rev-vdW-DF2 gives the dissociation of adsorbed BF₂ into adsorbed BF and F on Mo(111) a F-B distance in the transition state (breaking bond) of 1.90 Å, a magnitude of the transition state's imaginary frequency (rigid slab) of 317 cm-1, a net Bader charge on the adsorbate in the transition state of -1.03 e and a zero-point correction to the forward barrier of -0.05 eV.